Computed values

At the SevenNet-0+D3(BJ) (machine-learned potential) level, moissanite-6H (SiC) (initial symmetry P63mc, configuration 2) shows an energy relative to the R3m structure of -0.36 meV/atom.